Simulation summary

wurtzite GaN co-doped with Mg (16.7% of cation sites) and Ta (8.33% of cation sites), zero external stress, single Ga₃₆Mg₈Ta₄N₄₈ SQS cell, lowest-lying free (unconstrained) switching path found, 48-f.u. cell by DFT-r2SCAN (remark: not checked against measurements) => ferroelectric switching barrier 100.1 meV per formula unit
amorphous GaZnO_x (Ga/Zn = 2/1), O atom (bonded to 1 Ga and 2 Zn; 2.95 Å from the defect) at an O vacancy (charge 0; the missing O was bonded to 2 Ga and 1 Zn; nearest metals Ga at 1.2 Å, Ga at 1.5 Å, Zn at 2.7 Å, Ga at 3.5 Å and Zn at 3.6 Å) by LAK on r2SCAN geometries (remark: such values missed their lab check; a learned potential made the glass; includes a lasting rearrangement of the glass) => ¹⁷O quadrupolar coupling constant C_Q 4.37 MHz
F at the (11-22)[1-100] symmetric tilt grain boundary in hcp Ru, 1.06 solute atoms per nm² by DFT-r2SCAN (remark: this method missed its lab check) => energy change on moving the solute from its most stable bulk Ru site to the most stable segregation site (negative if bound) -0.98 eV
4H-silicon carbide [P6₃mc, hexagonal], substitutional vanadium on the Si site paired with the F interstitial, 4H polytype, charge -1, spin 1/2, on the hexagonal site of Si, about Cs symmetry, nucleus: Si with 4 C at 1.84 to 1.89 Å, 3.11 Å from the atom with the most spin, mean of 2 alike by DFT-HSE06 (remark: a mean over unlike nuclei or directions; the isotropic part lacks core polarization) => A_iso(²⁹Si) -16.8 MHz, axial component b of the ²⁹Si hyperfine tensor (A∥ = a + 2b) -1.00 MHz
aqueous conversion of [LaBr(H2O)7]²⁺ (square antiprismatic, singlet) to [LaBr(H2O)9]²⁺ (bicapped square antiprismatic, singlet), balanced with H2O(l) by ωB97M-V/SMD//B3LYP-D4 with no outer waters (remark: not checked against measurements) => standard Gibbs energy change (ΔG°, 25 °C) 15.0 kJ mol⁻¹
hydroxylated cubic bixbyite In₂O₃(111) (3.4 bridging OH/nm²), surface O atom (bonded to H and In, and to Ga of the adsorbate; 0.7 Å above the adsorbate-free surface's top heavy atom) beside the adsorbed product of the step O-H* + GaMe3 → O-GaMe2* + CH4, adsorption density 0.56 nm⁻² by r2SCAN on r2SCAN+rVV10 geometries (remark: the product may have lower forms) => Bader atomic charge q(O) in the electronic ground state -1.27 e, Bader charge on O in the core-hole state, including the charge of the hole -0.79 e
bare Si(100) p(2x2) slab with tilted dimers, one impact of a neutral 50 eV Ne atom, normal incidence, aimed 0.1 Å from the topmost Si atom, impact parameters 0.10 Å to top-layer Si and 1.82 Å to Si lying 1.4 Å below the top, slab temperature 0 K, at maximum force on the projectile by PBEsol on r2SCAN geometries (remark: not checked against measurements; the pseudopotentials make the closest collision's repulsion too low; one trajectory, not a mean) => E_pot relative to the resting slab plus the isolated projectile 27.65 eV
h-BN [P63/mmc], Al on B's site next to O on N's site, at the measured lattice, charge 0, spin 1/2, about Cs symmetry, nucleus: N with 2 B at 1.40 to 1.42 Å and 1 Al at 1.78 Å, 3.66 Å from the atom with the most spin, mean of 2 alike by r2SCAN on HSE06 geometries => ¹⁴N nuclear quadrupole coupling constant -1.88 MHz, Voronoi atomic spin population ρ 0.007 electrons
Si diffusion along the Σ9 (221)[1-10] symmetric tilt grain boundary in fcc Rh by DFT-PBEsol (remark: the same calculation in r2SCAN missed its lab check) => segregation energy, E_seg, with respect to the most stable bulk site in Rh (negative for attraction) -0.56 eV
release of adsorbed cyclopentadienyl and SiI from cyclo[CH(SiI)CHCHCHCH]* on Si-terminated ZrSi₂(021) (axis setting c < a < b) by rev-vdW-DF2 (remark: not checked against measurements) => ΔE of reaction with adsorbates at infinite separation -0.56 eV
a Si dangling bond (backed by two C and one N) with added F near the interface of nitrided SiO2 on 4H-SiC(11-20), 0.7 Å into the 4H-SiC from interface 2 by DFT-HSE06 (remark: one site in one model; shallow levels aren't counted; a lower structure may be missing) => energetically favored charge state across the whole 4H-SiC bandgap 0.00 e
monoclinic hafnium oxide [P2₁/c, monoclinic], Y–Zr defect pair (Y_Hf–Zr_Hf), charge 0, spin 1/2, about C1 symmetry, nucleus: O with 3 Hf at 2.04 to 2.16 Å, 2.74 Å from the atom with the most spin by r2SCAN on HSE06 geometries => ¹⁷O nuclear quadrupole coupling e²Qq/h -1.51 MHz, Voronoi atomic spin population ρ 0.085 electrons
tetragonal rutile tin dioxide, substitutional Cr on the Sn site (Cr_Sn), neutral defect with 2 unpaired electrons, concentration 1 × 10²⁰ cm⁻³ by PBEsol (partly with r2SCAN force constants) + T-matrix and Boltzmann transport (remark: the same calculation in r2SCAN missed its lab check; leaves out scattering by the defect's spin or reorientation; sensitive to a small gap between the defect's levels) => mean phonon-defect scattering rate at 1.5 THz (force-constant perturbation only) 0.65 ns⁻¹, mean phonon-defect scattering rate at 2 THz (force-constant perturbation only) 2.1 ns⁻¹, mean phonon-defect scattering rate at 3 THz (force-constant perturbation only) 19 ns⁻¹, mean phonon-defect scattering rate at 4 THz (force-constant perturbation only) 32 ns⁻¹, mean phonon-defect scattering rate at 6 THz (force-constant perturbation only) 44 ns⁻¹, mean phonon-defect scattering rate at 8 THz (force-constant perturbation only) 110 ns⁻¹
the aqueous equilibrium [MoO2(C6H5O2)2] + C6H6O2 ⇌ [MoO(C6H4O2)(C6H5O2)2] + H2O, ligand, in any protonation state: catecholate by r2SCAN-D4/SMD//B3LYP-D4 with no outer waters (remark: not checked against measurements, and ωB97M-V/SMD's mean absolute error on binding constants is 9.3 log units) => base-10 logarithm of the equilibrium constant at 25 °C 2.5
Re on Ta's site in amorphous Ta4N, mean over sites by RPBE on r2SCAN geometries (remark: not checked against measurements; a learned potential made the glass; sites were chosen for an easy hop of the host's atom) => migration energy for exchange with a neighbouring Ta vacancy 1.55 eV
gas-phase dissociative electron attachment e⁻ + Y(iPr-fmd)3 → Y(iPr-fmd)2⁻ + iPr-fmd, iPr-fmd: N,N'-diisopropylformamidinato by B2GP-PLYP-D3(BJ)//ωB97X-D3(BJ) (remark: not checked against measurements; a ground state's spin is unsure) => thermodynamic threshold (T = 0 K) 5.69 eV
bare AlN(10-10), C atom (in C2H6N; bonded to 3 H and N; C-N 1.43 Å) of reacted ZrCp(NMe2)3 (split into C9H17N2Zr (on Al and N) and C2H6N (on Al)), coverage 0.59 per nm² by HSE06 ΔSCF on r2SCAN+rVV10 geometries (remark: not checked against measurements; other products may be lower) => ΔE_B(C 1s) vs. gas-phase CpZr[N(CH3)2]3 (C bonded to 3 H and N) -0.22 eV
α-cristobalite SiO2(101) with 4.9 single silanols per nm², reaction O-Hf(NEt2)3* + H → O-Hf(NEt2)2* + HNEt2 (ligand's removal by a hydrogen atom; following O-H* + Hf(NEt2)4 → O-Hf(NEt2)3* + HNEt2; the grafted Hf is bonded to one O and one OH of the surface), 1.63 nm² cell by HSE06-D3(BJ)//r2SCAN+rVV10 (remark: not checked against measurements; the surface has already gained unpaired spins) => precursor-state adsorption energy before reaction (negative = bound) -0.36 eV
ZrN (zirconium nitride) [Fm3̄m, cubic], uniaxial deformation normal to the (111) planes, Poisson effect suppressed by DFT-PBEsol (remark: past the first instability in r2SCAN) => Cauchy stress at 36% tensile strain 81.3 GPa, Cauchy stress at 39% tensile strain 83.4 GPa, Cauchy stress at 42% tensile strain 84.8 GPa, Cauchy stress at 45% tensile strain 85.2 GPa, Cauchy stress at 48% tensile strain 84.7 GPa, Cauchy stress at 51% tensile strain 83.1 GPa
amorphous InGaO_x (In/Ga = 1/5), Ga atom (bonded to 4 O at 1.84 to 1.90 Å), melt-quench model no. 6, without defects by DFT-r2SCAN (remark: such values missed their lab check; a learned potential made the glass) => C_Q (e²qQ/h) of ⁷¹Ga 17.0 MHz, quadrupolar asymmetry parameter η_Q 0.86
self-supporting (110)-cut sheet of tetragonal anatase (I41/amd) TiO₂ made up of 12 layers of cations, 3 H₂O adsorbed on each surface per 25 Å² cell by r2SCAN on r2SCAN+rVV10 geometries (remark: the same calculation in r2SCAN+rVV10 missed its lab check) => surface energy (mean of both faces, relative to the crystal and free H2O at 0 K) -0.7 J m-2, total-energy change on adsorption per H₂O added to the pristine slab (negative if stabilizing) -1.081 eV
the reaction AlH3(N(CH3)3)* → AlH3* + N(CH3)3* on Al/Ni-terminated NiAl(110) precovered with 1.2 iPr-amd per nm², 1.64 nm² cell, iPr-amd: N,N'-diisopropylacetamidinate by RPBE//rev-vdW-DF2 (remark: only an estimate, as no saddle converged) => forward activation barrier from the adsorbed reactant 0.60 eV, E_TS relative to the gas-phase reactant 0.30 eV
interstitial O atom close to the interface of amorphous HfO₂ with single-layer WSe₂, 0.2 Å into the monolayer WSe2 from interface 1, bonded to 1 Hf + 1 Se at charge 0, bonded to 3 Hf at charge -2 by TASK (remark: one site in one model; shallow levels aren't counted; the defect moves or rebonds away from this site; its depth differs with its charge) => thermodynamically stable charge state over the entire 1L-WSe₂ band gap -2 e
amorphous InGaO_x (In/Ga = 2/1), In atom (bonded to 6 O; 3.32 Å from the defect) at an O vacancy with one H 4.4 Å away (charge +1; as H on metal; the missing O was bonded to 1 In and 2 Ga; the metals nearest to the vacant site are Ga at 2.1 Å, Ga at 2.5 Å, In at 2.7 Å, In at 3.1 Å and Ga at 3.2 Å) by DFT-r2SCAN (remark: not checked against measurements; a learned potential made the glass; without the cell's charged background, about 0.2 eV higher per unit of positive charge; with the core hole its sign may differ) => initial-state indium 1s core-electron binding energy minus its mean value in the film without defects 0.41 eV, initial-state In 1s core-level binding energy shift relative to the same atom in the defect-free structure 0.28 eV
a vacancy of Pt beside an adatom of H in free-standing monolayer 1T-PtSe2 by r2SCAN+rVV10 (remark: depends on the cell's size; the same atoms are lower as another defect; not checked against measurements) => E_b for neutral pair from neutral constituents (positive means attraction) 1.21 eV
BeSe (beryllium selenide) [F4̄3m, cubic], cleavage along the (110) plane, interlayer spacing 1.83 Å at the cut, mixed Be/Se termination on both faces by DFT-r2SCAN => tensile stress across the cleavage plane when rigidly opened by 1.05 Å 11.1 GPa, tensile stress across the cleavage plane when rigidly opened by 1.4 Å 7.14 GPa, tensile stress across the cleavage plane when rigidly opened by 1.9 Å 3.52 GPa, tensile stress across the cleavage plane when rigidly opened by 2.6 Å 1.27 GPa, tensile stress across the cleavage plane when rigidly opened by 3.6 Å 0.30 GPa
amorphous GaZnO_x (Ga/Zn = 1/1), O atom (neighbours Ga at 1.86 Å (which has 4 O), Ga at 1.88 Å (4 O), Zn at 2.04 Å (4 O); 3.5 Å from the defect) at an O vacancy (charge 0; the missing O was bonded to 2 Ga and 1 Zn; nearest metals Ga at 1.2 Å, Ga at 1.7 Å, Zn at 2.7 Å, Ga at 3.1 Å and Zn at 3.3 Å) by DFT-r2SCAN (remark: such values missed their lab check; a learned potential made the glass) => ¹⁷O quadrupolar coupling constant C_Q 4.06 MHz, quadrupolar asymmetry parameter η_Q 0.28
a shorted capacitor of wurtzite Al0.67Sc0.33N (0001) between Pt(111) electrodes, 8 cation planes thick, ordered alloy with zigzag chains of the rarer cation, fcc Pt strained to fit the film, abrupt single-domain model, with Mo in place of the metal of the electrode's first plane at its top interface, polarized toward the top interface, at the interface that the polarization points toward by r2SCAN+rVV10 (remark: not checked against measurements; an electrode reconstructed) => area-normalised count of contacts from film scandium to electrode molybdenum 18.1 per nm², minimum distance between Sc in the film and Mo in the electrode 2.78 angstrom, average Sc(film)–Mo(electrode) bond length 3.58 angstrom, area-normalised count of contacts from film aluminum to electrode molybdenum 21.7 per nm², minimum distance between Al in the film and Mo in the electrode 2.96 angstrom, average Al(film)–Mo(electrode) bond length 3.01 angstrom
a single W adatom at a close-packed step of Pt(100) by r2SCAN+rVV10 (remark: this method missed its lab check on barriers; the adatom is metastable, as it's lower once it enters or rearranges the surface) => migration barrier along the step bottom, by hopping 1.196 eV, step-descent barrier by hopping, from the upper step edge 2.255 eV
hydroxylated α-Al2O3(0001), with 15.3 bridging OH per nm², band of the antisymmetric Al-O stretch of OH bonded to two Al (one mode per cell) at the reacting site after the step Ru(chd)(CO)3 → Ru(chd)(CO)2* + CO (chd = 1,3-cyclohexadiene), 1.4 nm² cell by DFT-PBEsol (remark: such values missed their lab check in r2SCAN+rVV10; the product may have lower forms; less sure, as it couples to atoms that were held) => harm. freq. 568 cm^-1
the reaction SiCl2CH3* → CH3* + SiCl2* on Si-terminated Mo5Si3(110) by harmonic transition-state theory on rev-vdW-DF2 (remark: this method missed its lab check on barriers) => base-10 logarithm of the forward reaction rate constant in s⁻¹ at 200 °C 0.3, base-10 logarithm of the forward reaction rate constant in s⁻¹ at 300 °C 2.5, base-10 logarithm of the forward reaction rate constant in s⁻¹ at 400 °C 4.0, lg(k_rev/s⁻¹) at 300 °C, site-normalised, unit coverages 1.1
ordered Hf₀.₅Zr₀.₅O₂ [Pc, monoclinic], N–Y defect pair (N_O–Y_Hf), polar orthorhombic phase, Hf and Zr in alternate (001) planes, charge +3, spin 1/2, on the O site with 2 Hf and 1 Zr at a mean 2.11 Å, about C1 symmetry, nucleus: O with 2 Zr at 2.13 to 2.25 Å and 2 Hf at 2.13 to 2.34 Å, 2.53 Å from the atom with the most spin by DFT-HSE06 => net p-electron spin within the atom's projector augmented-wave sphere 0.014 electrons